Computed values

## Al1 As8 Ga7 [F-43m], K_Ga defect, an ordered alloy, on the 24g site with 4 As neighbours at a mean 2.46 Å
r2SCAN meta-GGA results
remark: this charge state isn't settled
Bader charge of the K atom (defect charge 0): 0.72 e